crystal, system, theory, remark, result
amorphous oxide of In and Ga in the atomic ratio 3:1, "In atom (bonded to 5 O at 2.04 to 2.30 Å), defect-free, melt-quenched sample 6", r²SCAN, "such values missed their lab check, which had only other elements; a learned potential made the glass", ¹¹⁵In quadrupole coupling C_Q (eQV_zz/h) -183 MHz; quadrupolar asymmetry parameter ηQ 0.40
amorphous oxide of In and Zn in the atomic ratio 2:1, "In atom (bonded to 5 O; 2.69 Å from the defect) at interstitial H (charge -1; as a hydroxyl; nearest metals In at 2.4 Å, In at 2.7 Å, In at 2.7 Å, In at 3.3 Å and In at 3.4 Å)", HSE06 on r2SCAN geometries, "such values missed their lab check, which had only other elements; a learned potential made the glass; it may ionize in a larger cell; metals trap two of the electrons, and in HSE06 such forms are almost never as stable as charge +1", ¹¹⁵In quadrupole coupling C_Q (eQV_zz/h) 181 MHz
amorphous In-Ga-Zn oxide (In:Ga:Zn = 3:2:1), "In atom (bonded to 6 O; 3.54 Å from the defect) at an O vacancy (charge +2; the missing O was bonded to 2 In and 1 Ga; nearest metals Ga at 2.1 Å, In at 2.4 Å, In at 2.4 Å, In at 3.5 Å and Ga at 3.7 Å)", r²SCAN, "such values missed their lab check, which had only other elements; a learned potential made the glass", ¹¹⁵In quadrupole coupling C_Q (eQV_zz/h) -222 MHz; quadrupolar asymmetry parameter ηQ 0.12
non-crystalline In–Ga–Zn oxide with [In]:[Ga]:[Zn] = 10:1:1, "In atom (with a share of the trapped electrons; neighbours O at 2.07, 2.09 and 2.20 Å; nearest metal In at 2.86 Å; 1.93 Å from the defect) at an O vacancy (charge 0; the missing O was bonded to 4 In; nearest metals In at 1.5 Å, In at 1.9 Å, In at 2.4 Å, In at 2.6 Å and In at 3.7 Å)", r²SCAN, "such values missed their lab check, which had only other elements; a learned potential made the glass; includes a lasting rearrangement of the glass", ¹¹⁵In quadrupole coupling C_Q (eQV_zz/h) 237 MHz; quadrupolar asymmetry parameter ηQ 0.81
amorphous oxide of In and Ga in the atomic ratio 2:1, "In atom (bonded to 7 O at 2.13 to 2.43 Å), defect-free, melt-quenched sample 3", HSE06 on r2SCAN geometries, "such values missed their lab check, which had only other elements; a learned potential made the glass", ¹¹⁵In quadrupole coupling C_Q (eQV_zz/h) -159 MHz
non-crystalline In–Ga–Zn oxide with [In]:[Ga]:[Zn] = 4:1:1, "In atom (bonded to 5 O at 2.06 to 2.33 Å), defect-free, melt-quenched sample 7", HSE06 on r2SCAN geometries, "such values missed their lab check, which had only other elements; a learned potential made the glass", ¹¹⁵In quadrupole coupling C_Q (eQV_zz/h) -209 MHz
non-crystalline In–Ga–Zn oxide with [In]:[Ga]:[Zn] = 3:1:1, "In atom (bonded to 6 O; 3.94 Å from the defect) at an O vacancy with one H 2.7 Å away (charge -1; as H on metal; the missing O was bonded to 4 In; the metals nearest to the vacant site are In at 1.9 Å, In at 2.3 Å, In at 2.6 Å, In at 2.7 Å and In at 2.8 Å)", LAK on r2SCAN geometries, "such values missed their lab check, which had only other elements; a learned potential made the glass; it may ionize in a larger cell; metals trap two of the electrons, and in HSE06 such forms are almost never as stable as charge +1", ¹¹⁵In quadrupole coupling C_Q (eQV_zz/h) -187 MHz
amorphous oxide of In and Zn in the atomic ratio 1:1, "In atom (bonded to 5 O; to 6 O without the defect; 2.80 Å from the defect) at an O vacancy holding two H (charge +2; as one H on metal and a hydroxyl; the missing O was bonded to 3 In and 1 Zn; nearest metals Zn at 1.8 Å, In at 2.2 Å, In at 2.3 Å, In at 2.8 Å and In at 3.0 Å)", LAK on r2SCAN geometries, "such values missed their lab check, which had only other elements; a learned potential made the glass", ¹¹⁵In quadrupole coupling C_Q (eQV_zz/h) 154 MHz
amorphous oxide of In and Zn in the atomic ratio 5:1, "In atom (bonded to 6 O at 2.12 to 2.32 Å), defect-free, melt-quenched sample 4", r²SCAN, "such values missed their lab check, which had only other elements; a learned potential made the glass", ¹¹⁵In quadrupole coupling C_Q (eQV_zz/h) 190 MHz; quadrupolar asymmetry parameter ηQ 0.35
glassy In2O3, "In atom (bonded to 6 O; 2.86 Å from the defect) at interstitial H (charge -1; as a hydroxyl; nearest metals In at 2.6 Å, In at 2.7 Å, In at 2.8 Å, In at 2.8 Å and In at 2.9 Å)", HSE06 on r2SCAN geometries, "such values missed their lab check, which had only other elements; a learned potential made the glass; metals trap two of the electrons, and in HSE06 such forms are almost never as stable as charge +1; includes a lasting rearrangement of the glass", ¹¹⁵In quadrupole coupling C_Q (eQV_zz/h) -106 MHz
amorphous oxide of In and Ga in the atomic ratio 1:1, "In atom (bonded to 5 O at 2.05 to 2.28 Å), defect-free, melt-quenched sample 8", r²SCAN, "such values missed their lab check, which had only other elements; a learned potential made the glass", ¹¹⁵In quadrupole coupling C_Q (eQV_zz/h) 317 MHz; quadrupolar asymmetry parameter ηQ 0.75